DFT results

Zn5Ag (space group P4/mmm)
functional: r²SCAN
remark: without LO-TO splitting
highest zone-center phonon: 179 cm-1

TiRu2RhAl2 (space group Cmmm)
functional: LAK
density of states within about 0.2 eV of the Fermi level: 0.319 states/eV per atom